Computed values

optB86b-vdW run on ε-Cu3Sn [Pmmn] finished: D(E) averaged from about 0.2 eV below to about 0.2 eV above E_F = 0.264 states/eV per atom
r2SCAN+rVV10 run on skippenite (Bi2Se2Te), sheared by +2.4% between the [1-100] and [11-20] axes finished: strain energy = 1.527 meV/atom, shear stress τ = 0.660 GPa